formula, space group, case, method, result
tetragonal HfNb3Ge4Sb3Te, "P4mm, #99", -, DFT-r2SCAN, shear modulus 76 GPa; Young's modulus 188 GPa
K2NiF4-type Ca2GeO4, I4/mmm, (001) surface, DFT-r2SCAN, surface energy 0.99 J/m²